Calculated properties

## monoclinic HfO₂ (P2₁/c), Ti dopant on a Hf site complexed with a Ba dopant on a Hf site (Ti_Hf–Ba_Hf), charge -3, spin 1/2, about C1 symmetry, nucleus: O with 1 Ti at 1.83 Å, 1 Hf at 2.03 Å and 1 Ba at 2.40 Å, 1.83 Å from the atom with the most spin
PBEsol on HSE06 geometries results
isotropic ¹⁷O hyperfine coupling a: 3.56 MHz
axial ¹⁷O hyperfine coupling b (A∥ = a + 2b): -1.16 MHz
quadrupole coupling eQVzz/h of ¹⁷O: 1.83 MHz
net spin on the atom (in its Voronoi cell): -0.013 electrons

## alpha-Al₂O₃ (R-3c), La dopant on an Al site complexed with a C dopant on an Al site (La_Al–C_Al), charge 0, spin 1/2, about C1 symmetry, nucleus: O with 1 C at 1.34 Å, 2 Al at 1.90 to 2.10 Å and 1 La at 2.19 Å, 1.34 Å from the atom with the most spin
PBEsol on HSE06 geometries results
isotropic ¹⁷O hyperfine coupling a: -34.5 MHz
axial ¹⁷O hyperfine coupling b (A∥ = a + 2b): -13.5 MHz
quadrupole coupling eQVzz/h of ¹⁷O: -7.92 MHz
net spin on the atom (in its Voronoi cell): 0.076 electrons